Calculated properties

## Bi₁₆InMg₇O₄₈(100) surface (No. 69)
r2SCAN meta-GGA results
E_surf: 1.05 J/m2